We ran PBEsol on cubic MoTi [Pm-3m, no. 221] (remark: without LO-TO splitting) and found that its highest-frequency Γ mode without LO–TO splitting is 247 cm⁻¹.

We ran PET-MAD-S 1.6 (machine-learned potential) on hcp Re [P63/mmc] (-2.4% biaxial strain in the (0001) plane) (remark: without LO-TO splitting) and found that its highest-frequency Γ mode without LO–TO splitting is 140 cm⁻¹.

When orthorhombic MoWCSi [Pmm2, no. 25] is calculated with SevenNet-0 (machine-learned potential) (remark: doubtful: it relaxed to a cell whose proportions differ from the given one's by over 8%; without LO-TO splitting), the highest-frequency Γ mode without LO–TO splitting is 571 cm⁻¹.

We ran PBEsol on hexagonal MoZrN2 [P-6m2, no. 187] (remark: without LO-TO splitting) and found that its highest-frequency Γ mode without LO–TO splitting is 542 cm⁻¹.